ωB97M-V//ωB97X-D3(BJ) run on BrO + H⁺ + 2e⁻ channel in the electron ionization of gas-phase HOBr (remark: not checked against measurements) finished: Eth (thermochemical, 0 K) = 17.56 eV
ωB97M-V//ωB97X-D3(BJ) run on electron ionization of gaseous Ga(SiH3)2 with neutral loss of Ga(SiH3) to leave SiH3⁺ and 2 free electrons (remark: not checked against measurements) finished: Eth (thermochemical, 0 K) = 9.41 eV
PBE0-D3(BJ)//ωB97X-D3(BJ) run on gas-phase dissociative ionization e⁻ + Si(allyl)Cl3 → SiCl3⁺ + allyl + 2 e⁻ (remark: not checked against measurements) finished: Eth (thermochemical, 0 K) = 11.07 eV
B2GP-PLYP-D3(BJ)//ωB97X-D3(BJ) run on gas-phase dissociative ionization e⁻ + GaF3(py) → GaF3⁺ + pyridine + 2 e⁻, py: pyridine (remark: not checked against measurements) finished: Eth (thermochemical, 0 K) = 15.85 eV
ωB97M-V//ωB97X-D3(BJ) run on gas-phase EI fragmentation IrO(OH)2 + e⁻ → [Ir(OH)2]⁺ + O + 2e⁻ (remark: not checked against measurements; includes a large, rough spin-orbit shift) finished: Eth (thermochemical, 0 K) = 13.23 eV
ωB97M-V//ωB97X-D3(BJ) run on the gas-phase dissociative electron attachment e⁻ + MoO2(NMe2) → MoO2 + NMe2⁻ (remark: not checked against measurements) finished: Eth (thermochemical, 0 K) = 3.35 eV
PBE0-D3(BJ)//ωB97X-D3(BJ) run on the gas-phase dissociative ionization e⁻ + Mo(EtCp)2 → Mo(EtCp)⁺ (rearranged) + EtCp + 2 e⁻ (remark: not checked against measurements) finished: Eth (thermochemical, 0 K) = 10.94 eV
ωB97M-V//ωB97X-D3(BJ) run on the gas-phase dissociative electron attachment e⁻ + MoMe → Mo + CH3⁻ (remark: not checked against measurements) finished: Eth (thermochemical, 0 K) = 2.02 eV
ωB97M-V//ωB97X-D3(BJ) run on the gas-phase dissociative electron attachment e⁻ + ZrFCl3 → ZrCl3 + F⁻ (remark: not checked against measurements) finished: Eth (thermochemical, 0 K) = 3.14 eV
PBE0-D3(BJ)//ωB97X-D3(BJ) run on electron ionization of gaseous CH2SiH3 with neutral loss of SiH3 to leave CH2⁺ and 2 free electrons, parent molecule: silylmethyl radical (remark: not checked against measurements) finished: Eth (thermochemical, 0 K) = 14.56 eV
CCSD(T)//ωB97X-D3(BJ) run on the gas-phase dissociative electron attachment e⁻ + Fe(CO)3 → Fe(CO)2⁻ + CO (remark: not checked against measurements; spin-contaminated; a ground state's spin is unsure) finished: Eth (thermochemical, 0 K) = 0.52 eV
ωB97M-V//ωB97X-D3(BJ) run on the gas-phase ion-pair formation e⁻ + SiCl3(OSiMe3) → SiCl3⁻ + OSiMe3⁺ (rearranged) + e⁻ (remark: not checked against measurements) finished: Eth (thermochemical, 0 K) = 8.84 eV
r2SCAN-D4//ωB97X-D3(BJ) run on ZrCl2 + O⁺ + 2e⁻ channel in the electron ionization of gas-phase ZrOCl2 (remark: not checked against measurements) finished: Eth (thermochemical, 0 K) = 21.25 eV
r2SCAN-D4//ωB97X-D3(BJ) run on gas-phase dissociative electron attachment e⁻ + As(OEt)3 → As(OEt)2⁻ + OEt (remark: not checked against measurements; a structure keeps a stray imaginary mode) finished: Eth (thermochemical, 0 K) = 2.18 eV
B2GP-PLYP-D3(BJ)//ωB97X-D3(BJ) run on the gas-phase ion-pair formation e⁻ + RuMeF2 → RuF2⁻ + CH3⁺ + e⁻ (remark: not checked against measurements) finished: Eth (thermochemical, 0 K) = 9.74 eV
CCSD(T)//ωB97X-D3(BJ) run on gas-phase reaction e + FeCl → Cl⁺ + Fe + 2e (remark: not checked against measurements; a ground state's spin is unsure) finished: Eth (thermochemical, 0 K) = 16.35 eV
CCSD(T)//ωB97X-D3(BJ) run on the gas-phase dissociative ionization e⁻ + InMe2(SMe) → InMe2⁺ + SMe + 2 e⁻ (remark: not checked against measurements) finished: Eth (thermochemical, 0 K) = 9.02 eV
ωB97M-V//ωB97X-D3(BJ) run on the gas-phase dissociative electron attachment e⁻ + RhBr3 → RhBr2 + Br⁻ (remark: not checked against measurements; a ground state's spin is unsure) finished: Eth (thermochemical, 0 K) = -1.66 eV
ωB97M-V//ωB97X-D3(BJ) run on electron ionization of gaseous ZrCl4(OH2) with neutral loss of ZrCl4 to leave H2O⁺ and 2 free electrons (remark: not checked against measurements) finished: Eth (thermochemical, 0 K) = 13.12 eV
r2SCAN-D4//ωB97X-D3(BJ) run on the gas-phase dissociative electron attachment e⁻ + SnH2(PMe3) → SnH(PMe3)⁻ + H (remark: not checked against measurements; a ground state's spin is unsure) finished: Eth (thermochemical, 0 K) = 2.22 eV
B2GP-PLYP-D3(BJ)//ωB97X-D3(BJ) run on gas-phase EI fragmentation HfH2Cl + e⁻ → [HfH2]⁺ + Cl + 2e⁻ (remark: not checked against measurements) finished: Eth (thermochemical, 0 K) = 12.48 eV
ωB97M-V//ωB97X-D3(BJ) run on the gas-phase ion-pair formation e⁻ + CHBrI2 → CHBrI⁺ + I⁻ + e⁻ (remark: not checked against measurements) finished: Eth (thermochemical, 0 K) = 6.86 eV
r2SCAN-D4//ωB97X-D3(BJ) run on the gas-phase ion-pair formation e⁻ + TeHCl → TeCl⁺ + H⁻ + e⁻ (remark: not checked against measurements) finished: Eth (thermochemical, 0 K) = 10.62 eV
PBE0-D3(BJ)//ωB97X-D3(BJ) run on the gas-phase ion-pair formation e⁻ + ZrF4(PMe3) → ZrF3(PMe3)⁺ + F⁻ + e⁻ (remark: not checked against measurements) finished: Eth (thermochemical, 0 K) = 8.74 eV
r2SCAN-D4//ωB97X-D3(BJ) run on gas-phase dissociative ionization e⁻ + WF5(NHMe) → WF4(NHMe)⁺ + F + 2 e⁻ (remark: not checked against measurements) finished: Eth (thermochemical, 0 K) = 12.68 eV
B2GP-PLYP-D3(BJ)//ωB97X-D3(BJ) run on gas-phase DEA reaction GeH(NH2)3 + e⁻ → Ge(NH2)3 + H⁻ (remark: not checked against measurements) finished: Eth (thermochemical, 0 K) = 2.87 eV
CCSD(T)//ωB97X-D3(BJ) run on gas-phase dissociative electron attachment e⁻ + Se(SiMe3)F → SeF + SiMe3⁻ (remark: not checked against measurements) finished: Eth (thermochemical, 0 K) = 2.44 eV
B2GP-PLYP-D3(BJ)//ωB97X-D3(BJ) run on gas-phase dissociative ionization e⁻ + GaEtCl → GaEt⁺ + Cl + 2 e⁻ (remark: not checked against measurements) finished: Eth (thermochemical, 0 K) = 10.36 eV
ωB97M-V//ωB97X-D3(BJ) run on gas-phase dissociative electron attachment e⁻ + SiH3Ph → SiH3⁻ + Ph (remark: not checked against measurements) finished: Eth (thermochemical, 0 K) = 2.75 eV
ωB97M-V//ωB97X-D3(BJ) run on Br-loss channel forming YBr⁻ in DEA to gaseous YBr2 (remark: not checked against measurements) finished: Eth (thermochemical, 0 K) = 3.56 eV
PBE0-D3(BJ)//ωB97X-D3(BJ) run on gas-phase dissociative ionization e⁻ + SbH2(NHMe) → SbH(NHMe) + H⁺ + 2 e⁻ (remark: not checked against measurements) finished: Eth (thermochemical, 0 K) = 16.23 eV
r2SCAN-D4//ωB97X-D3(BJ) run on gas-phase EI fragmentation GaH3(PH3) + e⁻ → [GaH2(PH3)]⁺ + H + 2e⁻ (remark: not checked against measurements) finished: Eth (thermochemical, 0 K) = 9.37 eV